DFT results

1. rhombohedral Y8AsP3Te4 (R-3m), Lu_Y (next to 1 As, 2 P and 3 Te), 1 in 16: PET-OMat-S (machine-learned potential) energy of substitution 0.3 eV
2. CrGeO4 (I41md), (110) surface, 4.4 Å film: LDA (remark: doubtful) work function φ 6.6 eV
3. Mo3Se3I (R-3): r2SCAN lattice parameter a 10.21 angstrom, lattice parameter c 10.83 angstrom
4. ZrGaSe (P4/nmm), neutral Ga interstitial, 24-atom cell, from the pure elements: r2SCAN formation energy 0.7 eV
5. (100)-oriented orthorhombic ZnHgTe2 surface (Pna2_1), 11.5 Å film: HSE06 calculated direct band gap 1.640 eV
6. hexagonal Pd3Fe (P6_3/mmc), Fe_Pd^{×}, 24-atom cell, Fe-rich: HSE06 (remark: doubtful: it includes the strain energy of another functional's geometry) formation energy -0.5 eV
7. NbNi3 (Pmmn), (001) surface, 13.5 Å film: r2SCAN work function φ 4.3 eV
8. monoclinic V2OF4 (C2/c): r2SCAN (remark: doubtful) conduction-band effective mass 4.63 m_e
9. orthorhombic Li3ClI2 (Imm2), Se_I, 1 in 10: MACE-MPA-0 (machine-learned potential) energy of substitution 1.4 eV
10. Ti2FeRh2CuAl2 (P-4m2), neutral Ti-on-Fe antisite, 32-atom cell, from the pure elements: r2SCAN (remark: doubtful) formation energy -0.1 eV
11. Co2NiAl (I-4m2), neutral Al-on-Co antisite (site 1 of 2), 32-atom cell, from the pure elements: r2SCAN (remark: doubtful: it includes the strain energy of another functional's geometry) formation energy 0.1 eV
12. half-Heusler RhHfAs (F-43m), Y_Hf, 1 in 8: HSE06 (remark: doubtful: it includes the strain energy of another functional's geometry) energy of substitution 0.4 eV
13. monoclinic ZrMgSi2O7 (C2), V_Si^{×}, 33-atom cell: PBEsol calculated maximum gap around the Fermi energy 3.778 eV, calculated energy separation between the highest filled and lowest empty states 0.000 eV
14. tetragonal AgZr2S4 (I4_1/amd), Hf_Zr, 1 in 8: r2SCAN energy of substitution 0.1 eV
15. Mn3CdGe2 (P6/mmm): optB86b-vdW electronic density of states near the Fermi level (within about 0.4 eV) 0.662 states/eV per atom, electron spin polarization in an energy window around EF -29.70 %, max. atomic spin moment ms 2.599 Bohr magnetons
16. Ca2MgO3 (Immm), (100) surface, 9.7 Å film: HSE06 ionization potential (IP) 4.6 eV
17. cubic ReK3H6 (Fm-3m): PBEsol atomic volume 15 A^3/atom
18. (100)-oriented C49 zirconium disilicide surface, 7.3 Å film: HSE06 work function φ 4.5 eV [observed: ZrSi2 (Cmcm): work function = 3.95 eV]
19. CdZn7O8 (Amm2), Ni substituting for Zn (site 1 of 4), 1 in 14: r²SCAN+rVV10 M_tot per cell 2 Bohr magnetons, max. atomic spin moment ms 1.624 Bohr magnetons
20. trigonal Sn3In3Au3Pd (P3m1), V_Au^{×} (next to 1 Au, 1 In and 6 Sn), 30-atom cell: HSE06 electronic density of states near the Fermi level (within about 0.4 eV) 0.308 states/eV per atom
21. Zr6Ru5Pd (Immm), (001) surface, 6.9 Å film: r²SCAN+rVV10 work function φ 4.3 eV
22. monoclinic Pt4Pd4Si (Cm): PET-MAD-S 1.6 (machine-learned potential) θD from the mean sound velocity 166.6 K
23. monoclinic Ag8Si (C2/m): PET-OMat-S (machine-learned potential) atomic volume 17 A^3/atom
24. Ca2LaSe3 (P-3m1), neutral B interstitial, 24-atom cell: r2SCAN electronic density of states near the Fermi level (within about 0.4 eV) 0.213 states/eV per atom